Computed values

orthorhombic Pt5 Ti3 (space group Fmmm, orthorhombic) by r²SCAN → mean Ti Bader volume 9.5 Å^3, mean Pt Bader volume 18.8 Å^3
cubic Pd1 Te1 (space group Fm-3m, cubic) by r²SCAN → interband ε2 at 0.5 eV 52, interband ε2 at 0.75 eV 28, interband ε2 at 1 eV 26, interband ε2 at 1.25 eV 9.5, interband ε2 at 1.5 eV 4.1, interband ε2 at 2 eV 2.2
orthorhombic Au1 Ru5 Y6 (space group Immm, orthorhombic) by r²SCAN → intensity reflection coefficient at 450 nm 39 %, intensity reflection coefficient at 550 nm 44 %, intensity reflection coefficient at 633 nm 54 %, intensity reflection coefficient at 650 nm 57 %
cubic Ho1 Rh1 (space group Pm-3m, cubic) by r²SCAN (remark: metallic, and in good metals electrons carry most of the heat) → electronic thermal conductivity from the Wiedemann–Franz law at 300 K 120 W/(m K), Pugh ratio (K/G) 3.21, P-wave velocity VP 3.92 km s⁻¹, shear sound velocity 1.84 km s⁻¹, Debye-averaged speed of sound 2.07 km s⁻¹, Debye temperature θD 229 K, κph,min 0.59 W/(m K)